Crystal & Case & Theory & d(Si–H) at the TS (bond formed) [Å] & d(Si–Si) at the TS (bond cleaved) [Å] & d(Ge–H) at the TS (bond cleaved) [Å] & Lower bound on the TS imaginary frequency [cm-1] \\
\hline
Ge(110) surface with all other surface sites capped by H & reaction Si2H5* + H* → SiH2* + SiH4(g) (elimination from an adsorbed fragment; the group's SiH3 leaves with the other site's H) at two bonded surface atoms (Ge-Si2H5 and Ge-H), 1.36 nm² surface cell & r2SCAN+rVV10 & 1.63 & 2.69 & 2.11 & 735 \\